Calculated properties

PET-MAD-S 1.6 (machine-learned potential) gives Ba₂O₆TiZr (#99) (ε_[100] = +2%, uniaxial) an energy relative to the unstrained cell of 4.254 meV/atom and a uniaxial stress, positive in tension of 4.858 GPa. r2SCAN+D4 predicts that BrCl₄Na₅ (#166) has a calculated smallest direct gap of 5.089 eV. PET-OMat-S (machine-learned potential) predicts that MnCu7Sb4 (Amm2) (-1% uniaxial strain along [001]) has an energy relative to the unstrained cell of 0.570 meV/atom and a uniaxial stress, positive in tension of -1.094 GPa. Stillinger-Weber (force field) gives Cd2SeTe (P-4m2) an elastic Debye temperature of 216.5 K. PET-OMat-S (machine-learned potential) gives CoFeMn₂Ni₁₂ (#139) a volume of 11 Å³ per atom. PW91 gives a 2D sheet of HfO₂ a mean electron mass of 1.51 electron masses. PBE predicts that CuNiRhRu (#216) (in the unit cell of CuRuCoNi) has a net moment of 0.0 μB per atom. vdW-DF-C09 gives TaNbN2 (P-6m2) (at 12 GPa) a volume of 10 Å³ per atom. PBE gives Si₈Ti₃Zr (#21) (ε_[100] = +2%, uniaxial) a density of states within about 0.4 eV of the Fermi level of 0.349 states/eV per atom. EAM (force field) gives Co₃Cu (#187) a shear modulus (Hill average) of 64.03 GPa, a Young's modulus (Hill average) of 170.0 GPa, an elastic constant C11 of 251.5 GPa, an elastic constant C12 of 139.8 GPa, an elastic constant C13 of 96.53 GPa and an elastic constant C33 of 308.5 GPa. LAK predicts that wurtzite AlP has a volume of 21 Å³ per atom. PET-MAD-S 1.6+D3(BJ) (machine-learned potential) gives monoclinic InSe (remark: doubtful: it relaxed to a cell whose proportions differ from the given one's by over 8%) a lowest optical phonon at the zone centre (negative if imaginary) of 57.83 cm⁻¹. PET-OMat-S (machine-learned potential) gives C₂NZr₃ (#193) a shear modulus (Hill average) of 148.5 GPa, a Young's modulus (Hill average) of 365.3 GPa and an energy relative to the P6322 order of -29.36 meV/atom. PBE gives GePd₂Si (#26) (+1.5% shear, axes [001] and [010]) a calculated band gap of 0.0 eV. PBEsol gives Heusler CoCu₂Sn (remark: not the ground state) a net moment of 0.2 μB per atom. mBJ gives PPbTe₃ (#14) a hole mass (harmonic mean over directions) of 0.443 m_e. As measured, GaInO3 (β-Ga2O3 type, C2/m) has a band gap of 3.3 eV (approximate). HSE06@PBE predicts that GaInO₃ (#161) has a calculated smallest direct gap of 3.349 eV. rev-vdW-DF2 gives W3MoO12 (I4mm) (+1.6% uniaxial strain along [001], other dimensions held) a calculated band gap of 0.3 eV. HSE06@PBE predicts that Al₄GaInP₆ (#21) (+1.5% strain along [010], no Poisson relaxation) has a calculated smallest direct gap of 2.262 eV. SevenNet-l3i5 (machine-learned potential) predicts that MnTe₂Zn (#47) (+1.5% equibiaxial strain in (010)) has an energy relative to the unstrained cell of 2.831 meV/atom and a mean in-plane stress, positive in tension of 1.258 GPa. SevenNet-l3i5 (machine-learned potential) gives AlAsGa₂N₄ (#111) a volume of 12 Å³ per atom. r2SCAN predicts that In2AlSb3 (P3m1) has a density of 5.177 g/cm³, a mean distance to the nearest neighbour of 2.753 Å, a lattice constant a of 4.546 Å, a lattice constant c of 11.14 Å and a mean distance from the Sb site to its 4 nearest neighbours of 2.786 Å. PBE gives rhodochrosite (CMnO₃) (#167) ((10-10) in-plane biaxial strain of +2%, no out-of-plane cell relaxation) a calculated smallest direct gap of 2.760 eV. AM05 gives Al₃CuPt (#156) (-1% equibiaxial strain in (0001)) a density of states within about 0.2 eV of the Fermi level of 0.206 states/eV per atom, an energy relative to the unstrained cell of 2.707 meV/atom and a mean in-plane stress, positive in tension of -2.888 GPa.